DFT results

HSE06-D3(BJ) on r2SCAN+rVV10 geometries run on bilayer of GaSe-type GaInS2 (S-Ga-In-S from the bottom) on GaSe-type GaInS2 (S-In-Ga-S from the bottom) in AbbA CbbC stacking, atomic planes listed from the bottom, A/B/C for anions and a/b/c for cations (remark: not checked against measurements; sensitive to the layer spacing, which this method didn't relax) finished: relative stacking energy (reference: AbbA BaaB) = -4.27 meV per unit cell
rev-vdW-DF2 run on bilayer of GaSe-type Ga2SSe (S-Ga-Ga-Se from the bottom) in AbbA AccA stacking, atomic planes listed from the bottom, A/B/C for anions and a/b/c for cations (remark: not checked against measurements; sensitive to the choice of valence shells) finished: relative stacking energy (reference: AbbA BaaB) = 62.28 meV per unit cell, interlayer distance between facing atomic planes = 3.801 angstrom